{"compound": "K2Pd3Te4", "space_group": "Fmmm", "system": "(001)-oriented surface, 6.7 Å film", "method": "HSE06", "VBM depth below vacuum [eV]": 3.88}
{"compound": "MgPbSe2", "space_group": "C2/m", "system": "(100)-oriented surface, 10.1 Å film", "method": "HSE12", "VBM depth below vacuum [eV]": 4.34}
{"compound": "MgCd3SSe3", "space_group": "Cm", "system": "(010)-oriented surface, 4.2 Å film", "method": "HSEsol", "VBM depth below vacuum [eV]": 6.70}
{"compound": "KGdS2", "space_group": "R-3m", "system": "(11-20) surface, 4.0 Å film", "method": "r2SCAN", "VBM depth below vacuum [eV]": 5.28}
{"compound": "FeNb2O6", "space_group": "C2/m", "system": "(010) surface, 3.7 Å film", "method": "HSEsol", "VBM depth below vacuum [eV]": 5.81}
{"compound": "Rb2KOCl", "space_group": "Cmcm", "system": "(110)-oriented surface, 3.9 Å film", "method": "PBEsol", "VBM depth below vacuum [eV]": 2.03}
{"compound": "LaYGeSe", "space_group": "R3m", "system": "(11-20)-oriented surface, 4.2 Å film", "method": "r2SCAN+SOC", "VBM depth below vacuum [eV]": 3.60}
{"compound": "Nb2Sn3S6Se4", "space_group": "Cm", "system": "2D slab, 1 layer", "method": "HISS", "VBM depth below vacuum [eV]": 5.94}
{"compound": "BaIrSbO6", "space_group": "P312", "system": "(11-20) surface, 10.6 Å film", "method": "BLYP", "VBM depth below vacuum [eV]": 4.91}
{"compound": "Hf3PtS8", "space_group": "P2/m", "system": "2D slab, 1 layer", "method": "r2SCAN", "VBM depth below vacuum [eV]": 6.53}
{"compound": "CaMnCl4", "space_group": "P2/m", "system": "2D slab, 2 layers", "method": "BEEF-vdW", "VBM depth below vacuum [eV]": 6.93}
{"compound": "magnesium carbodiimide", "space_group": "R-3m", "system": "(11-20)-oriented surface, 6.5 Å film", "method": "SCAN", "VBM depth below vacuum [eV]": 5.83}
{"compound": "GaBN2", "space_group": "P3m1", "system": "(11-20) surface, 4.3 Å film", "method": "HSE06", "VBM depth below vacuum [eV]": 5.88}
{"compound": "Ag5F4Br", "space_group": "I4/m", "system": "(100) surface, 7.8 Å film", "method": "PBEsol", "remark": "doubtful: the cells may differ in a second way, such as a distortion that only some of them made, so their differences needn't come from the stated change", "VBM depth below vacuum [eV]": 5.52}
{"compound": "Hf4ZrS8Te2", "system": "Zr_Hf^0 (5-fold site) in a sheet, 30-atom cell", "method": "HSE06", "VBM depth below vacuum [eV]": 5.54}
{"compound": "CaLa2ZrO6", "space_group": "R-3", "system": "(10-10) surface, 5.2 Å film", "method": "r2SCAN", "VBM depth below vacuum [eV]": 4.89}